Simulation summary

[r²SCAN+rVV10] Ge8Se7S [P-1]: per cent change in a-axis length for a unit-cell volume change of 1 per cent = 0.15, per cent change in b-axis length for a unit-cell volume change of 1 per cent = 0.15, percentage change in lattice constant c for a volume change of 1% = 0.38